Calculated properties

DFT-r2SCAN gives a Cr3Si-type V₃Ge(2 1 0) slab a surface energy of 2.3 J/m2.
DFT-r2SCAN predicts that a triclinic W₁₁Al₄(1 1̄ 0) slab (#2) has a surface energy of 3.1 J/m2.
r2SCAN+rVV10 predicts that the (10-1) surface of Hg3Cd8MoTe12 (P1) has a surface energy of 0.3 J/m2.
DFT-r2SCAN predicts that an orthorhombic AgIn₅S₈(0 0 1) slab (#51) has a surface energy of 0.5 J/m2.
r2SCAN+rVV10 predicts that the (130) surface of Sc6GaS4 (Cmcm) has a surface energy of 1.0 J/m2.
DFT-r2SCAN predicts that a monoclinic ZrCr₅P₃(0 0 1) slab (#11) has a surface energy of 1.7 J/m2.
DFT-r2SCAN gives a rhombohedral Li₄Sn₃S₈(0001) slab (#166) a surface energy of 0.3 J/m2.
DFT-r2SCAN gives the (211) surface of LiPdPt6 (Fm-3m) a surface energy of 1.9 J/m2.